First-principles data

Compound, Case, Method, Isotropic ¹³C hyperfine coupling a [MHz], Axial ¹³C hyperfine coupling b (A∥ = a + 2b) [MHz], Net spin on the atom (in its Voronoi cell) [electrons]
4H-SiC, "carbon divacancy, 4H polytype, charge +1, spin 1/2, on the hexagonal site of C and the quasi-cubic site of C, about Cs symmetry, nucleus: C with 4 Si at 1.88 to 1.89 Å, 4.69 Å from the atom with the most spin, mean of 2 alike", DD-PBE0 on HSE06 geometries, 6.38, 1.19, 0.011